DFT results

When YRh2Zn3 in P6/mmm is calculated with LDA, the calculated E_gap is 0.00 eV.
When TiFeCoSi in P42/mmc is calculated with GGA-PBEsol, the ρ is 6.971 g/cm^3 and the average nearest-neighbor distance ⟨dNN⟩ is 2.461 angstrom.
We ran PET-MAD-S 1.6 (machine-learned potential) on ordered Sn0.25Ge0.125Si0.625 in Amm2 and found that its atomic volume is 23.9 Å^3/atom.
When Ti2Ta5 in I4/mmm (biaxial ε∥ = -1.2%, (100) plane) is calculated with EAM (force field), the atomic volume is 17.8 Å^3/atom.
We ran LAK on YLu2Hg3 in P4/mmm (remark: doubtful: it includes the strain energy of another functional's geometry) and found that its formation energy from the elements is -0.19 eV atom⁻¹.
We ran HSE on SrCaOsH6 in F-43m and found that its atomic volume is 11.4 Å^3/atom.
We ran r²SCAN+rVV10 on Al3Ga4N4P3 in Imm2 (uniaxial strain ∥ [010]: +4.5%) and found that its strain energy is 16.84 meV atom⁻¹ and its σ_uniaxial (tensile > 0) is 8.029 GPa.
We ran GGA-PBEsol on SrCuTeO6 in P-31c and found that its atomic volume is 13.5 Å^3/atom.
We ran SOGGA11 on KSrHfNbO6 in F-43m and found that its atomic volume is 13.8 Å^3/atom.
We ran r²SCAN on Hf2Zr2Al3 in P6/mmm (+2% biaxial strain in the (0001) plane, other dimensions held) and found that its calculated E_gap is 0.00 eV.
When Rh2CoPb in I4/mmm is calculated with PBEsol+DMFT, the largest lasting magnetic moment of any d shell in the paramagnetic regime is 1.825 μ_B and the maximum equal-time d-shell moment is 1.971 μ_B.
When C16H11N3 in P-1 (at 4 GPa) is calculated with HSE06+D3, the calculated lowest direct bandgap is 2.248 eV and the hole effective mass mh* harmonically averaged over directions is 1.491 m₀.
When PtCoO2 delafossite (uniaxial strain ∥ [0001]: +1.5%) is calculated with GGA-PBEsol, the atomic volume is 10.1 Å^3/atom.
We ran GGA-PBEsol on Cs2NbBr2I4 in I4/mmm and found that its formation energy from the elements is -1.28 eV atom⁻¹.
When W2P3 in C2/m is calculated with mBEEF (remark: doubtful: it includes the strain energy of another functional's geometry), the formation energy from the elements is -0.28 eV atom⁻¹.
When wolframite-type InTaO4 (uniaxial strain ∥ [100]: -3%) is calculated with HSE06@PBE, the calculated lowest direct bandgap is 5.660 eV.